Computed values

At the PBEsol on HSE06 geometries level, an O vacancy (charge 0; 0.1 Å into the amorphous Al2O3 from the interface; nearest its centre are Zn at 1.2 Å, Al at 1.9 Å and Al at 2.3 Å) in a stack of all-amorphous Al2O3-on-InGaZn4O7 stack (remark: atoms' shifts narrowly missed their lab check; one small model of the interface; includes a wider rearrangement of the stack) shows an initial-state O 1s core-electron binding energy shift (ΔCEBE) induced by the defect on one atom lying 3.2 Å from its centre, the lower in value of 2 classes at that radius of -0.13 eV, an initial-state O 1s core-level shift (CLS) in binding energy due to the defect for a single atom at 3.2 Å from its centre (higher in value of 2 inequivalent sites there) of 0.31 eV, a change in initial-state Zn 2p binding energy caused by the defect at one atom 3.3 Å from its centre of 0.15 eV, a change in initial-state O 1s binding energy caused by the defect at one atom 3.5 Å from its centre of -0.83 eV and a change in initial-state O 1s binding energy caused by the defect at one atom 3.6 Å from its centre of 0.00 eV.
According to PBEsol on HSE06+D3(BJ) geometries, an O dangling bond (backed by three Hf) (charge -1; 2.0 Å into the amorphous HfO2 from the interface; nearest its centre are O at 0.0 Å, Hf at 2.2 Å and Hf at 2.2 Å) in a stack of amorphous HfO2/monolayer MoS2 stack (remark: atoms' shifts narrowly missed their lab check; one small model of the interface) has a change in initial-state O 1s binding energy caused by the defect at one atom 0.0 Å from its centre of -1.52 eV, a defect-induced Hf 4f core-level binding energy shift (initial-state approximation, mean of 2 atoms at 2.2 Å from the defect centre) of -0.24 eV, a change in initial-state Hf 4f binding energy caused by the defect at one atom 2.3 Å from its centre of -0.18 eV, a change in initial-state O 1s binding energy caused by the defect at one atom 2.6 Å from its centre of -0.14 eV, a change in initial-state O 1s binding energy caused by the defect at one atom 2.8 Å from its centre of -0.21 eV and a change in initial-state O 1s binding energy caused by the defect at one atom 2.9 Å from its centre of -0.27 eV.
According to PBEsol on HSE06 geometries, interstitial O (charge 0; 1.6 Å into the amorphous SiO2 from the interface; nearest its centre are O at 0.0 Å, O at 1.4 Å and Si at 1.7 Å) in a stack of all-amorphous SiO2-on-InGaZnO4 stack (remark: atoms' shifts narrowly missed their lab check; one small model of the interface) has a change in initial-state O 1s binding energy caused by the defect at one atom 1.4 Å from its centre of 1.54 eV, a change in initial-state Si 2p binding energy caused by the defect at one atom 1.7 Å from its centre of -0.29 eV, a change in initial-state O 1s binding energy caused by the defect at one atom 2.5 Å from its centre of -0.02 eV, a change in initial-state Si 2p binding energy caused by the defect at one atom 2.5 Å from its centre of -0.26 eV, a change in initial-state O 1s binding energy caused by the defect at one atom 2.6 Å from its centre of 0.16 eV and a mean initial-state O 1s core-electron binding energy shift (ΔCEBE) induced by the defect on 2 atoms lying 2.7 Å from its centre, the lower in value of 2 classes at that radius of -0.08 eV.
At the PBEsol on HSE06 geometries level, interstitial H (charge -1; 0.4 Å into the amorphous SiO2 from the interface; nearest its centre are H at 0.0 Å, Zr at 1.8 Å and O at 2.6 Å) in a stack of all-amorphous ZrO2-on-SiO2 stack (remark: atoms' shifts narrowly missed their lab check; one small model of the interface; includes a wider rearrangement of the stack) shows an initial-state O 1s core-electron binding energy shift (ΔCEBE) induced by the defect on one atom lying 3.5 Å from its centre, the lower in value of 2 classes at that radius of -0.15 eV, an initial-state O 1s core-level shift (CLS) in binding energy due to the defect for a single atom at 3.5 Å from its centre (higher in value of 2 inequivalent sites there) of 0.06 eV and a change in initial-state Si 2p binding energy caused by the defect at one atom 3.6 Å from its centre of -0.15 eV.
At the PBEsol on HSE06 geometries level, an O vacancy with added 2 F (charge 0; 0.1 Å into the amorphous SiO2 from the interface; nearest its centre are F at 1.1 Å, F at 1.4 Å and Si at 2.0 Å) in a stack of (001)-oriented monoclinic HfO2 on amorphous SiO2 (remark: atoms' shifts narrowly missed their lab check; one small model of the interface; atoms move off their sites) shows an initial-state O 1s core-electron binding energy shift (ΔCEBE) induced by the defect on one atom lying 3.2 Å from its centre, the lower in value of 2 classes at that radius of -0.78 eV, an initial-state O 1s core-level shift (CLS) in binding energy due to the defect for a single atom at 3.2 Å from its centre (higher in value of 2 inequivalent sites there) of 0.01 eV, an initial-state O 1s core-electron binding energy shift (ΔCEBE) induced by the defect on one atom lying 3.3 Å from its centre, the lower in value of 2 classes at that radius of -0.18 eV, an initial-state O 1s core-level shift (CLS) in binding energy due to the defect for a single atom at 3.3 Å from its centre (higher in value of 2 inequivalent sites there) of 0.14 eV, a change in initial-state O 1s binding energy caused by the defect at one atom 3.4 Å from its centre of -0.15 eV and a change in initial-state O 1s binding energy caused by the defect at one atom 3.5 Å from its centre of -0.09 eV.
At the PBEsol on HSE06 geometries level, an O vacancy (charge 0; 5.7 Å into the amorphous ZrO2 from the interface; nearest its centre are Zr at 1.8 Å, Zr at 1.9 Å and Zr at 2.1 Å) in a stack of all-amorphous ZrO2-on-Al2O3 stack (remark: atoms' shifts narrowly missed their lab check; one small model of the interface; includes a wider rearrangement of the stack) shows a change in initial-state O 1s binding energy caused by the defect at one atom 2.9 Å from its centre of 0.10 eV, a change in initial-state O 1s binding energy caused by the defect at one atom 3.0 Å from its centre of 0.07 eV, a change in initial-state O 1s binding energy caused by the defect at one atom 3.1 Å from its centre of 0.06 eV, a change in initial-state O 1s binding energy caused by the defect at one atom 3.2 Å from its centre of 0.06 eV, a change in initial-state O 1s binding energy caused by the defect at one atom 3.3 Å from its centre of 0.18 eV and a change in initial-state O 1s binding energy caused by the defect at one atom 3.4 Å from its centre of 0.09 eV.
At the PBEsol on HSE06 geometries level, a C dangling bond (backed by three Si, a C adatom over a second-layer C) with N in place of the C (charge 0; 0.3 Å into the amorphous SiO2 from the interface at the Si face (0001) of 4H-SiC; nearest its centre are N at 0.0 Å, Si at 1.8 Å and Si at 1.8 Å) in a stack of SiO2 on the (0001) and (000-1) surfaces of 4H-SiC (remark: atoms' shifts narrowly missed their lab check; one small model of the interface; atoms move off their sites) shows an initial-state O 1s core-level shift (CLS) in binding energy due to the defect for a single atom at 3.5 Å from its centre (higher in value of 2 inequivalent sites there) of -0.07 eV, a change in initial-state Si 2p binding energy caused by the defect at one atom 3.6 Å from its centre of 0.56 eV, an initial-state O 1s core-electron binding energy shift (ΔCEBE) induced by the defect on one atom lying 3.7 Å from its centre, the lower in value of 2 classes at that radius of -0.24 eV, an initial-state O 1s core-level shift (CLS) in binding energy due to the defect for a single atom at 3.7 Å from its centre (higher in value of 2 inequivalent sites there) of -0.17 eV, an initial-state C 1s core-electron binding energy shift (ΔCEBE) induced by the defect on one atom lying 3.7 Å from its centre, the lower in value of 2 classes at that radius of 0.04 eV and an initial-state C 1s core-level shift (CLS) in binding energy due to the defect for a single atom at 3.7 Å from its centre (higher in value of 2 inequivalent sites there) of 0.10 eV.